Computed values

When C9H19B10N (P-1) is calculated with r²SCAN+rVV10, the electrons per atom (filled shells, C 2p) is 2.8, the band centre from the valence band top (filled shells, C 2p) is -4.49 eV, the electrons per atom (filled shells, H 1s) is 0.8, the band centre from the valence band top (filled shells, H 1s) is -4.08 eV, the electrons per atom (filled shells, B 2p) is 2.2 and the band centre from the valence band top (filled shells, B 2p) is -3.53 eV.